the gas-phase protolysis Si(CH3)(OH)3 + H2O → Si(OH)4 + CH4 was studied in transition-state theory with Eckart tunneling on r2SCAN-D4//ωB97X-D3(BJ) (remark: the same calculation in ωB97M-V missed its lab check on rates), where its log10 k at 100 °C (high-pressure limit, k in cm³ molecule⁻¹ s⁻¹) equals -34.4, its log10 k at 200 °C (high-pressure limit, k in cm³ molecule⁻¹ s⁻¹) equals -30.4, its log10 k at 300 °C (high-pressure limit, k in cm³ molecule⁻¹ s⁻¹) equals -27.7 and its log10 k at 400 °C (high-pressure limit, k in cm³ molecule⁻¹ s⁻¹) equals -25.8.
a short-circuited Mo(110)/Hf0.5Zr0.5O2(001)/Mo(110) capacitor with a polar Pca2_1 film (8 cation planes thick, ordered alloy, bcc Mo strained to fit the film, abrupt single-domain model, polarization counted from cubic fluorite, with 1/2 O added and 1/2 H added for each outermost cation at its top interface, polarized toward the top interface) was studied in r2SCAN+rVV10 (remark: not checked against measurements), where its Ez in the film (+z along the out-of-plane polarization) equals -0.4 MV/cm.
a 4-layer stack of GaSe in AbbA BaaB AccA CaaC stacking (sites lettered from the bottom, anions in capitals) was studied in r2SCAN+rVV10 (remark: not checked against measurements), where its layer-projected weight of the conduction band minimum (CBM) on layer 1 from the bottom equals 20 %, its layer-projected weight of the conduction band minimum (CBM) on layer 2 from the bottom equals 32 %, its layer-projected weight of the conduction band minimum (CBM) on layer 3 from the bottom equals 30 % and its layer-projected weight of the conduction band minimum (CBM) on layer 4 from the bottom equals 18 %.
Within r²SCAN, a Ga atom (bonded to 5 O; 3.93 Å from the defect) at interstitial H (charge -1; as a hydroxyl; nearest metals Ga at 2.5 Å, In at 2.7 Å, Ga at 2.9 Å, In at 2.9 Å and Ga at 3.1 Å) in amorphous In-Ga-Zn-O (In:Ga:Zn = 2:3:1) (remark: not checked against measurements; a learned potential made the glass; metals trap two of the electrons, and in HSE06 such forms are almost never as stable as charge +1; without the cell's charged background, about 0.2 eV higher per unit of positive charge; with the core hole its sign may differ) is found to have an initial-state contribution to the Ga 1s binding energy shift from the average over Ga atoms in the defect-free film of 0.09 eV and a Ga 1s BE shift (initial state only, same atom, defective minus pristine) of -0.03 eV.
The etch step H(g) → H (on the site's neighbour Si), with the surface's Si-Si parted (the first reaction of H• near the Si-Si back bond of (*Ge)(*GeF)(*Si)SiF) on Si0.5Ge0.5(100)-(2×1), with one F on each dimer atom (near the site: one Si that starts bonded to Si at 2.35, Si at 2.36, Si at 2.37 and Ge at 2.40 Å, 1.22 nm² cell) was studied in HSE06-D3(BJ)//r2SCAN+rVV10 (remark: not checked against measurements; one random arrangement of the alloy), where its ΔE (separated reactants → product) equals -0.95 eV.
CH3N(CH2)CH2* on Al/Cu-terminated η2-CuAl(001), Miller indices in the b < c < a setting was studied in rev-vdW-DF2 (remark: this method missed its lab check), where its formation energy E_f with respect to gaseous CH4, NH3 and H2 equals 1.75 eV.
The band of the Si-H stretch of SiH bonded to four Si (one mode per cell) at the reacting site before the step H* + H* → H2(g) (at an adatom and the nearest rest atom (Si-H and Ge-H)) on otherwise clean Si(111)-2×2 with adatoms (1.5 nm² cell) was studied in r2SCAN+rVV10 (remark: not checked against measurements), where its IR band intensity per simulation cell (electric field along the surface normal) equals 63 km/mol.
The F–Ga complex (F_O–Ga_Ge) in rutile GeO2 (P42/mnm) (ground-state structure at each charge state q) was studied in HSE06 (remark: not checked against measurements), where its lowest eigenvalue of the elastic dipole tensor in charge state 0 (positive for lattice expansion) equals 2.0 eV, its second-largest principal component of the elastic dipole tensor for charge state 0 (positive if the defect expands the lattice) equals 6.7 eV and its largest eigenvalue of the defect force-dipole tensor at charge 0 (positive when the defect expands the lattice) equals 9.5 eV.
Within BEEF-vdW on rev-vdW-DF2 geometries, an ordered monolayer of the carboxylic acid C7H5F9O2 (R-COOH → RCOO* + ½ H2, R = 1H,1H,2H,2H-perfluorohexyl) on adsorbate-free Al(111) surface (molecules packed at 2.42 per nm², 1 to a cell) (remark: not checked against measurements; a thicker slab binds a little more weakly) is found to have a per-molecule reaction energy ΔEr (from the uncoated surface and gaseous reactant, ΔEr < 0 favorable) of -2.15 eV.
Within harmonic transition-state theory on r2SCAN+rVV10//rev-vdW-DF2, the reaction CCO* → C2* + O* on Rh(111) precovered with 3.0 CHC per nm² (1.01 nm² cell) (remark: the same calculation in rev-vdW-DF2 missed its lab check on clean surfaces' barriers; the slab's lower magnetic state isn't used) is found to have a log10 kf(200 °C) in s⁻¹ of -16.7, a log10 kf(300 °C) in s⁻¹ of -11.6, a log10 kf(400 °C) in s⁻¹ of -8.0 and a log10 of the reverse rate constant in s⁻¹ at 300 °C, per site at unit coverages of -1.9.
Within rev-vdW-DF2, F absorbed interstitially just beneath the CoSi(100) surface with Co/Si termination (F in its lowest-energy position at depths up to 2.15 Å, 1.3 atoms nm⁻²) (remark: this method missed its lab check on pure metals) is found to have an energy relative to the adsorbed state F* of 4.94 eV.
Chlorine trapped by the hafnium vacancy in HfB2 (P6/mmm) (Cl with 4 B and 2 Hf neighbors, incl. vacancy formation, μ_Cl from HCl with H2 released, μ_Hf from pure Hf) was studied in PBEsol on rescaled r2SCAN geometries (remark: not checked against measurements), where its solution energy E_sol excluding zero-point energy equals 10.05 eV and its energy of solution corrected for zero-point vibrations using r2SCAN frequencies equals 10.06 eV.
Within rev-vdW-DF2, MoOCl3 adsorbed on Mo(110) precovered with 10.7 O per nm² (1.12 nm² cell) (remark: the layer rearranges into a higher form than its reference, and a lower one may exist; an adsorbed state may be short-lived; it may split as it lands; a ligand has nearly left the adsorbed molecule; the layer has a lower arrangement that the search missed) is found to have a q_ads (Bader) of -1.25 e, an adsorption-induced work function change of 0.14 eV and an ω_max of the adsorbate (harmonic) of 534 cm-1.
A Ga atom (bonded to 4 O at 1.80 to 1.89 Å; 3.4 Å from the defect's centre; 3.4 Å into the amorphous InGaZnO4 from the interface) at an O vacancy with added F (charge +1; 4.0 Å into the amorphous InGaZnO4 from the interface) in a stack of a-SiO2 on a-InGaZnO4 (model 2) was studied in HSE06 ΔSCF (remark: atoms' shifts narrowly missed their lab check; one small model of the interface; includes a wider rearrangement of the stack; atoms move off their sites), where its Ga 2p BE shift vs. the same atom without the defect equals 0.32 eV.
Within r2SCAN+rVV10, BCl3 on clean InAs(110) (coverage 0.64 × 10¹⁴ cm⁻², molecular state) is found to have an adsorbate net charge from Bader analysis of -0.52 e and a vacuum level shift upon adsorption of 0.40 eV.
The Mg–H complex (Mg_Hf–H_i) in ordered Hf0.5Zr0.5O2 (Pc) (overall spin moment 0 μB when the defect charge is +1, 1 μB when it is 0) was studied in HISS (remark: one charge is never the lowest (negative U); one vibration describes it poorly; such values missed their lab check), where its effective harmonic phonon energy of the q = +1 potential energy curve in the +1/0 configuration coordinate diagram equals 83 meV and its effective harmonic phonon energy of the q = 0 potential energy curve in the +1/0 configuration coordinate diagram equals 37 meV.
A Ga atom (bonded to 4 O at 1.81 to 1.90 Å) in amorphous InGaO_x (In/Ga = 2/1) (defect-free quenched configuration #6) was studied in r²SCAN (remark: such values missed their lab check; a learned potential made the glass), where its quadrupole interaction constant C_Q of the ⁷¹Ga nucleus equals 19.4 MHz and its EFG tensor asymmetry equals 0.87.
The reaction SiH2Cl2(g) → SiH2Cl* + Cl* (dissociative adsorption) at the two atoms of one dimer (bare Ge and bare Ge) on pseudomorphic Ge0.875Sn0.125(001)-2×1 on the Ge lattice (−1.9% strain), with co-adsorbed H on sites surrounding the reaction site (in-plane supercell area 2.56 nm²) was studied in transition-state theory on rev-vdW-DF2//r2SCAN+rVV10 (remark: r2SCAN+rVV10 missed its lab check on barriers; one random arrangement of the alloy), where its log10(rate/s⁻¹) per free site from the gas at 1 Torr, 300 °C equals -0.8, its log10(rate/s⁻¹) per free site from the gas at 1 Torr, 400 °C equals -0.5, its log10(rate/s⁻¹) per free site from the gas at 1 Torr, 500 °C equals -0.2, its log10 of the rate constant in s⁻¹ from the adsorbed state at 300 °C equals 6.8, its log10 of the rate constant in s⁻¹ from the adsorbed state at 400 °C equals 7.5 and its log10 of the rate constant in s⁻¹ from the adsorbed state at 500 °C equals 8.0.
Interstitial Pt in 4H-SiC (P63mc) (4H polytype, neutral) was studied in HSE06 (remark: from a small supercell, whose images affect the defect strongly), where its Pt–Si distance (4th nearest Si atom) equals 2.49 Å and its bond-stretching force constant k between Pt and its 4th closest Si atom equals 4.7 eV/Å².
Within r2SCAN+rVV10, the band of the symmetric C-H stretch of CH3 bonded to C (one mode per cell) at the reacting site after the step N-H* + Si(nPr)(OMe)3 → N-Si(nPr)(OMe)2* + MeOH on (0001)-oriented β-Si3N4 with 6.0 NH2 and 6.0 NH surface species per nm² (1.5 nm² per periodic cell) (remark: such values missed their lab check in r2SCAN+rVV10; the product may have lower forms) is found to have a harmonic vibrational wavenumber ν̃ of 3001 cm-1, a fundamental frequency in the Morse oscillator model of 2871 cm-1 and a harmonic frequency ω of the deuterated analog (D for H) of 2156 cm-1.
The S–Sn complex (S_O–Sn_Hf) in monoclinic HfO2 (ground-state structure at each charge state q) was studied in HSE06 (remark: not checked against measurements), where its lowest eigenvalue of the elastic dipole tensor in charge state 0 (positive for lattice expansion) equals 1.7 eV, its second-largest principal component of the elastic dipole tensor for charge state 0 (positive if the defect expands the lattice) equals 16.7 eV and its largest eigenvalue of the defect force-dipole tensor at charge 0 (positive when the defect expands the lattice) equals 20.2 eV.
an unsupported 6-cation-layer (111) slab cleaved from ferroelectric o-HfO2 (Pca21) (polar axis c, with 1 × (OH⁻ added on the positive face and H⁺ added on the negative face), doped with 1 Ti for Hf per 45 Å² cell, dopants in the outermost cation layer at the polarization's positive face) was studied in PBEsol on r2SCAN+rVV10 geometries (remark: the same calculation in r2SCAN+rVV10 missed its lab check), where its dopant segregation energy from the center of the film (negative when segregation is favored) equals -0.354 eV per Ti.
Within transition-state theory on r2SCAN+rVV10, the reaction H(g) + H* → H2(g) (abstraction by a radical) at a surface N adatom on H-covered AlN(0001)-(2×2) surface with N adatoms (in-plane supercell area 1.00 nm²) (remark: this method missed its lab check on barriers) is found to have a log10(rate/s⁻¹) per free site from the gas at 1 Torr, 1100 °C of 4.3, a log10(rate/s⁻¹) per free site from the gas at 1 Torr, 1350 °C of 4.5 and a log10(rate/s⁻¹) per free site from the gas at 1 Torr, 1600 °C of 4.8.
an interstitial Co atom in amorphous SiOC with 9% C and no H (ground-state site in each structural model, averaged over models) was studied in HSE06 on r2SCAN geometries (remark: not checked against measurements; the glass is a bond-switching model), where its charge-state transition level (2+/+) referenced to the VBM equals 2.17 eV, its charge-state transition level (+/0) referenced to the VBM equals 3.04 eV and its charge-state transition level (0/-) referenced to the VBM equals 4.32 eV.